- MoSi8W3 [No. 123], neutral vacant W site (site 1 of 2), 48-atom cell: rev-vdW-DF2 density of states within about 0.4 eV of the Fermi level 0.172 states/eV per atom
- L12-ordered CoPt3, Ti-on-Co substitution, 1 in 8: HSE12 density of states within about 0.4 eV of the Fermi level 0.440 states/eV per atom, spin polarisation near the Fermi level -2.74 %, net spin moment of the cell 26.72 μB, largest spin moment on one atom 2.598 μB
- CuAlSe2 (copper aluminium diselenide) [No. 160], Pb-on-Al substitution, 1 in 7: DFT-HSE06 density of states within about 0.4 eV of the Fermi level 0.155 states/eV per atom
- IrCo2 [P-3m1], Ni substituting for Co (site 4 of 4), 12.5% Ni: DFT (LDA) (remark: not the ground state) density of states within about 0.4 eV of the Fermi level 1.270 states/eV per atom, spin polarisation near the Fermi level -18.15 %, net spin moment of the cell 12.26 μB, largest spin moment on one atom 1.658 μB
- GaMg2Rh [No. 194], Si-on-Ga substitution, 1 in 8: optB88-vdW density of states within about 0.4 eV of the Fermi level 0.480 states/eV per atom
- Ge3Sc5 [No. 193]: DFT-PBEsol density of states within about 0.4 eV of the Fermi level 0.668 states/eV per atom
- La12ScY3 [No. 123], neutral La self-interstitial, 32-atom cell: DFT-r2SCAN density of states within about 0.4 eV of the Fermi level 1.345 states/eV per atom
- La4AgZn2Al [R-3m], Sn substituting for Al, 1 in 4: DFT-PBEsol density of states within about 0.4 eV of the Fermi level 0.943 states/eV per atom
- Pt2CuZn [P4/mmm]: r2SCAN+D3(BJ)-ATM+SOC density of states within about 0.4 eV of the Fermi level 0.510 states/eV per atom
- Mo5RuIrAl [Pmm2]: rev-vdW-DF2 density of states within about 0.4 eV of the Fermi level 0.626 states/eV per atom
- A15 Mo3Si [Pm-3n], Au substituting for Mo, 1 in 24: DFT-HSE06 density of states within about 0.4 eV of the Fermi level 0.418 states/eV per atom
- Cr3Ge [Pm-3n], Ga substituting for Ge, 25% Ga: BEEF-vdW density of states within about 0.4 eV of the Fermi level 0.786 states/eV per atom
- In4NPAs2 [P-42m]: r2SCAN+D3(BJ)-ATM density of states within about 0.4 eV of the Fermi level 0.133 states/eV per atom
- Al2MoNb2 [No. 2]: MS-B86bl density of states within about 0.4 eV of the Fermi level 0.684 states/eV per atom
- PdAu7 [Fm-3m], Ag substituting for Au (next to 12 Au), 3.57% Ag: DFT-r2SCAN (remark: doubtful: the k-mesh, or the interpolation on it, may be too coarse) density of states within about 0.4 eV of the Fermi level 0.268 states/eV per atom
- HfN5NbZr3 [No. 160]: DFT-HSE06 density of states within about 0.4 eV of the Fermi level 0.281 states/eV per atom
- MoS6Se2Ta3 [No. 44], Bi-on-Ta substitution (next to 4 S and 2 Se), 1 in 6: HISS (remark: doubtful: the cells may differ in a second way, such as a distortion that only some of them made, so their differences needn't come from the stated change) density of states within about 0.4 eV of the Fermi level 0.311 states/eV per atom
- CoNi2Pd [No. 119], neutral interstitial O, 32-atom cell: DFT-HSE06 (remark: doubtful: the cells may be in different spin or electronic states, so their differences needn't come from the stated change) density of states within about 0.4 eV of the Fermi level 0.274 states/eV per atom, spin polarisation near the Fermi level -29.39 %, net spin moment of the cell 33.8 μB, largest spin moment on one atom 2.367 μB
- Co4PtNi3 [Pmma], Zn substituting for Ni (site 3 of 3), 1 in 12: DFT-PBEsol density of states within about 0.4 eV of the Fermi level 1.156 states/eV per atom, spin polarisation near the Fermi level -67.38 %, net spin moment of the cell 35.86 μB, largest spin moment on one atom 1.750 μB
- Nb [Im-3m]: LDA (VWN) density of states within about 0.4 eV of the Fermi level 1.463 states/eV per atom
- Hf2Ni4Si4Ti [No. 71], Ag-on-Ni substitution, 1 in 12: optB88-vdW density of states within about 0.4 eV of the Fermi level 0.446 states/eV per atom
- C5Nb2Ta8 [No. 2]: DFT-r2SCAN density of states within about 0.4 eV of the Fermi level 0.270 states/eV per atom
- GaInSb2 [No. 21]: DFT-PBEsol density of states within about 0.4 eV of the Fermi level 0.421 states/eV per atom
- C2In2TiV3 [No. 156], Mn-on-Ti substitution, 1 in 4: DFT-r2SCAN density of states within about 0.4 eV of the Fermi level 0.570 states/eV per atom, spin polarisation near the Fermi level -1.05 %, net spin moment of the cell 3.36 μB, largest spin moment on one atom 2.961 μB
- BiHfTi [No. 62], neutral Bi antisite on the Hf site, 24-atom cell: DFT-r2SCAN density of states within about 0.4 eV of the Fermi level 0.739 states/eV per atom
- Al8C16SbTi23 [No. 156]: DFT-PBEsol density of states within about 0.4 eV of the Fermi level 0.334 states/eV per atom
- Co6Zn2CdSi3 [Cmmm]: HSE12 density of states within about 0.4 eV of the Fermi level 0.265 states/eV per atom, energy of mixing from Co2ZnSi and Co2CdSi in the P4/mmm structure 23.81 meV/atom
- AsP2Ta3 [No. 187], Bi-on-P substitution, 1 in 8: AM05 density of states within about 0.4 eV of the Fermi level 0.224 states/eV per atom
- Al4NbNi16Ta3 [No. 215]: BEEF-vdW density of states within about 0.4 eV of the Fermi level 0.846 states/eV per atom
- Ni4Sb4Sr3 [No. 121], neutral vacant Ni site, 33-atom cell: DFT-PBEsol density of states within about 0.4 eV of the Fermi level 0.663 states/eV per atom
- CoFe3Mn2 [No. 156]: HISS density of states within about 0.4 eV of the Fermi level 0.178 states/eV per atom, spin polarisation near the Fermi level 1.54 %, largest spin moment on one atom 3.655 μB
- AgCu6 [No. 139], Pt-on-Ag substitution, 1 in 5: DFT-HSE06 density of states within about 0.4 eV of the Fermi level 0.220 states/eV per atom